Simulation summary

monoclinic InGaZnO₄ [P2/m, no. 10], Ir_{Ga} defect, ordered cations, spin moment of 0 μB in the +2 charge state and 1 μB in the +1 charge state
functional: HISS
remark: such values missed their lab check
spectral width of the emission at T = 0 K (e⁻ capture, initial q = +2): 0.57 eV

amorphous SiO2 with 4.1 OH per nm², reaction O-H* + MoOCl4 → O-MoCl4(OH)*, 1.45 nm² cell, gas at 10 Pa
functional: transition-state theory on rev-vdW-DF2//r2SCAN+rVV10
remark: this method missed its lab check on sticking probabilities; one patch of a glass that a learned potential made; the product can fall back, so it assumes a further step that takes 1 s; the product is barely a minimum; the slab has a lower form; with estimated vibrations
log10 of the net rate per site in s⁻¹ at 150 °C, for this reaction in the absence of competing ones: -12.7
log10 of the net rate per site in s⁻¹ at 250 °C, for this reaction in the absence of competing ones: -13.0
log10 of the net rate per site in s⁻¹ at 350 °C, for this reaction in the absence of competing ones: -13.2
log10 of the net rate per site in s⁻¹ at 450 °C, for this reaction in the absence of competing ones: -13.4